formula  case  method  remark  result
clean Ru(0001) surface  reaction [C6H13S]* + Hf(NMe2)4 → NMe2* + [C6H13S]Hf(NMe2)3 (Hf(NMe2)4 = tetrakis(dimethylamido)hafnium) at a full inhibitor layer of hexanethiol (bound by HexSH → C6H13S* + ½ H2; 5.7 per nm²), less one molecule per cell,, in-plane cell area 1.57 nm², pressure of the gas 10 Pa  transition-state theory on optB88-vdW//r²SCAN+rVV10  not checked against measurements; from a constrained structure, not a true saddle; with estimated vibrations  log10(k/s⁻¹) from the adsorbed state at 250 °C -39.6
reaction Ni(Me-amd)2* + H* → Ni(Me-amd)* + HMe-amd* on Ni/Si-terminated NiSi(111)  HMe-amd: N,N'-dimethylacetamidine, Me-amd: N,N'-dimethylacetamidinate  harmonic transition-state theory on rev-vdW-DF2  this method missed its lab check on barriers  log10(kf/s⁻¹) at 200 °C, per site at unit coverages -3.1; log10(kf/s⁻¹) at 300 °C, per site at unit coverages -0.1; log10(kf/s⁻¹) at 400 °C, per site at unit coverages 2.0; log10 of the site-normalized backward rate constant in s⁻¹ at unit coverages, 300 °C -7.2